Calculated properties

Within BLYP, AuSnSb [P2₁3] (remark: doubtful) is found to have an electronic DOS in a window of about ±0.4 eV centered on the Fermi energy of 0.429 states/eV per atom. BeZn₃SeTe₂S [Pmm2] was studied in r2SCAN+D3(BJ), where its formation energy equals -0.68 eV per atom. Within HSE, CaBiO₂I [I4mm] is found to have a calculated lowest direct bandgap of 3.159 eV and a 50th-percentile optical transition energy of 7.260 eV. Au₅Ge [C2/m] was studied in GGA-PBEsol, where its formation energy equals 0.04 eV per atom. Within r²SCAN, Ba₂MgSb₂ [Cmc2₁] is found to have an average electron effective mass of 0.36 mₑ. Within GGA-PBEsol, ZrNi₂P₂ [I4/mmm] ((100) biaxial strain, ε = -0.5%) is found to have a frequency of the lowest Γ-point optical mode (negative values denote imaginary frequencies) of 159.2 cm⁻¹. In₄GaBAs₆ [C222] was studied in PET-OMat-S (machine-learned potential), where its elastic-constant Debye temperature TD equals 267.2 K. ordered ScOCl₀.₅I₀.₅ [P4mm] was studied in HSE, where its calculated bandgap equals 3.13 eV.